Simulation summary

Within revPBE+D3(BJ), Si2GeO6 [C2] (remark: doubtful) is found to have a harmonic mean of the directional hole effective masses of 3.312 m_0. SnCdLi2 [Fm-3m] was studied in PET-MAD-S 1.6 (machine-learned potential), where its lowest Γ-point phonon frequency excluding acoustic modes (imaginary reported as negative) equals 77.55 cm⁻¹. Within GFN1-xTB (tight binding), W2MoReS8 [Pmm2] (remark: doubtful: it relaxed to a cell whose proportions differ from the given one's by over 8%) is found to have a mean atomic volume of 17.3 Å^3/atom. TaBiCd2O6 [R-3] was studied in LAK, where its calculated Eg^dir equals 2.527 eV. Within EAM (force field), MoW [Cmmm] (-1.5% (001) biaxial strain) is found to have a mean atomic volume of 15.6 Å^3/atom. A 2D sheet of SnHfS4 (uniaxial ε = +3% along the shortest lattice translation) was studied in LDA, where its E_vac − E_VBM equals 6.72 eV. Within GGA-PBE, Al5Cu4Ni [C2/m] is found to have a mean atomic volume of 13.9 Å^3/atom. Within EAM (force field), PtAg3 [Pm-3m] is found to have a mean atomic volume of 15.9 Å^3/atom.